{"compound": "Ru(0001) surface with a 1/4 ML p(2×2) oxygen adlayer in hcp hollow sites", "system": "surface Ru atom (bonded to O and 9 Ru, and to 2 C and W of the adsorbate; 0.9 Å below the adsorbate-free surface's top heavy atom) beside reacted W(CO)6 (split into C5O5W (on Ru) and CO (on Ru)), adsorbed at an areal density of 0.99/nm²", "method": "PBEsol ΔSCF on r2SCAN+rVV10 geometries", "remark": "its lab check passed, but had no case like this; other products may be lower", "Ru 3d5/2 binding energy (referenced to the Fermi level, calibrated to one measured line) [eV]": 280.13, "Ru 3d5/2 binding energy shift relative to the substrate peak [eV]": 0.14}